* MnTiBr5 (P-1): r2SCAN+U+rVV10 density 4.28 g/cc, decomposition energy (negative if stable) 7 meV per atom
* ordered Cd0.2Zn0.8 (P-3m1): r²SCAN density 7.59 g/cc, decomposition energy (negative if stable) 80 meV per atom, cohesive energy per atom 1.31 eV atom⁻¹, total density of states (TDOS) at EF 0.23 per eV per atom
* TaRhSi (Pnma): r²SCAN density 11.92 g/cc, decomposition energy (negative if stable) -150 meV per atom, cohesive energy per atom 6.91 eV atom⁻¹, total density of states (TDOS) at EF 0.17 per eV per atom
* BaZn2P2 (I4/mmm): r²SCAN density 5.15 g/cc, decomposition energy (negative if stable) 25 meV per atom, cohesive energy per atom 3.17 eV atom⁻¹
* CeN (Fm-3m): r²SCAN density 7.81 g/cc, decomposition energy (negative if stable) -166 meV per atom, cohesive energy per atom 6.08 eV atom⁻¹, total density of states (TDOS) at EF 0.88 per eV per atom [experimental value: density 8.09 g/cm³ (X-ray density), cohesive energy 293 kcal/mol (six-coordinate structure)]
* SnPO3 (P-3): r2SCAN+rVV10 density 3.83 g/cc, decomposition energy (negative if stable) 86 meV per atom, cohesive energy per atom 5.01 eV atom⁻¹
* K2MoF6 (C2/m): r2SCAN+U density 2.82 g/cc, decomposition energy (negative if stable) 14 meV per atom
* Ag2HgO2 (C2/c), spin polarisation off: r2SCAN+rVV10 density 9.21 g/cc, cohesive energy per atom 2.74 eV atom⁻¹
* Ho5Ni3Be (C2/m): r²SCAN density 8.95 g/cc, decomposition energy (negative if stable) 31 meV per atom, total density of states (TDOS) at EF 0.76 per eV per atom
* ordered Cs0.5Li0.5F (C2/c): r²SCAN density 4.14 g/cc, decomposition energy (negative if stable) -5 meV per atom
* Os2SbAsTe2 (P21): r²SCAN density 10.77 g/cc, decomposition energy (negative if stable) 38 meV per atom, cohesive energy per atom 4.53 eV atom⁻¹
* La3Re2N7 (I4/mmm): r²SCAN density 9.25 g/cc, decomposition energy (negative if stable) 10 meV per atom, cohesive energy per atom 6.11 eV atom⁻¹, total density of states (TDOS) at EF 0.16 per eV per atom
* rutile OsO2: GGA-PBEsol density 11.69 g/cc, total density of states (TDOS) at EF 0.46 per eV per atom [experimental value: density 11.37 g/cm³ (single crystal)]
* rhombohedral BiAlO3 (R3c): GGA-PBE density 8.24 g/cc, decomposition energy (negative if stable) 61 meV per atom, cohesive energy per atom 5.11 eV atom⁻¹ [experimental value: density 8.201 g/cm³ (perovskite, from unit-cell volume)]
* LiNi(PO4)F (P-1): r²SCAN density 3.68 g/cc, decomposition energy (negative if stable) 34 meV per atom, cohesive energy per atom 4.85 eV atom⁻¹
* HfMnCo (Imma): r²SCAN density 11.02 g/cc, cohesive energy per atom 5.06 eV atom⁻¹, total density of states (TDOS) at EF 0.653 per eV per atom
* Tb3ScS6 (C2/m): r²SCAN density 5.36 g/cc, decomposition energy (negative if stable) 12 meV per atom
* CaYPt (Pnma): GGA-PBE density 6.80 g/cc, decomposition energy (negative if stable) 6 meV per atom, cohesive energy per atom 4.74 eV atom⁻¹, total density of states (TDOS) at EF 0.97 per eV per atom
* Gd2IrPt3 (R-3m): r²SCAN density 16.23 g/cc, cohesive energy per atom 6.41 eV atom⁻¹, total density of states (TDOS) at EF 0.85 per eV per atom
* CsPb2Br5 (P4/mbm): r2SCAN+rVV10 density 5.68 g/cc, decomposition energy (negative if stable) 11 meV per atom, cohesive energy per atom 3.13 eV atom⁻¹
* TiFeCo2 (P4/mmm): r²SCAN density 7.42 g/cc, decomposition energy (negative if stable) 15 meV per atom, cohesive energy per atom 5.00 eV atom⁻¹, total density of states (TDOS) at EF 0.35 per eV per atom
* NiV2S4 (C2/m): GGA-PBE density 4.63 g/cc, decomposition energy (negative if stable) 29 meV per atom, cohesive energy per atom 4.78 eV atom⁻¹, total density of states (TDOS) at EF 0.77 per eV per atom
* MgMoO4 (F-43m): r2SCAN+U density 1.97 g/cc, decomposition energy (negative if stable) 68 meV per atom
* Mg5Ir2Pt (P4/mmm): r²SCAN density 8.93 g/cc, decomposition energy (negative if stable) 53 meV per atom, cohesive energy per atom 4.01 eV atom⁻¹, total density of states (TDOS) at EF 0.34 per eV per atom